Compound & Symmetry & Method & Bulk modulus B [GPa] \\
\hline
cubic copper tungsten oxide (Cu$_3$WO$_6$) & Pa-3 & r²SCAN & 131 \\
thortveitite-type Ca2As2O7 & C2/m & r²SCAN & 88 \\
rhombohedral CdIn$_4$As$_4$Se & R3m & r²SCAN & 56 \\
tetragonal lithium scandium oxide & I4$_1$/amd & r2SCAN+rVV10 & 134 \\
orthorhombic cerium niobium nitride (CeNb$_2$N$_4$) & Pnma & r²SCAN & 223 \\
tetragonal Sm$_3$Si$_6$N$_{11}$ & P4bm & r²SCAN & 159 \\
orthorhombic platinum tin oxide (PtSn$_{11}$O$_{24}$) & Pmmm & r²SCAN & 212 \\
V3W4Mo4 & I4/mmm & r²SCAN & 268 \\
Cd2Ge2Sb3P & C2 & r2SCAN+rVV10 & 55 \\
B2 Er1 In1 O6 & R$\bar{3}$, no. 148 & r²SCAN & 166 \\
orthorhombic zinc beryllium sulfide (ZnBe$_2$S$_3$) & Fdd2 & r2SCAN+rVV10 & 92 \\
monoclinic Al$_7$BN$_8$ & Cm & r²SCAN & 221 \\
orthorhombic iridium disulphide & Pnma & r²SCAN & 138 \\
rhombohedral sodium zirconium iodide (Na$_2$ZrI$_6$) & R-3 & r2SCAN+rVV10 & 13 \\
tetragonal scandium tantalum germanide (ScTaGe) & I4/mmm & r2SCAN+rVV10 & 127 \\
orthorhombic Pd$_4$Au$_3$Pb intermetallic & Fmmm & r²SCAN & 151 \\
cubic HfMoZn$_4$ intermetallic & F-43m & r²SCAN & 153 \\
cubic thallium lanthanum oxide (Tl$_3$LaO$_6$) & Ia-3 & r²SCAN & 108 \\
rhombohedral indium triphosphide & R-3m & r2SCAN+rVV10 & 63 \\
tetragonal MnRuSn$_4$ intermetallic & I422 & r²SCAN & 97 \\
orthorhombic V$_3$CrIr$_4$ intermetallic & Cmmm & r²SCAN & 261 \\
rhombohedral terbium selenide (Tb$_5$Se$_4$) & R-3m & r²SCAN & 75 \\
tetragonal Zr$_4$Au$_3$ intermetallic & I4/mmm & r²SCAN & 131 \\
monoclinic manganese arsenide (MnAs$_4$) & C2/m & r²SCAN & 40 \\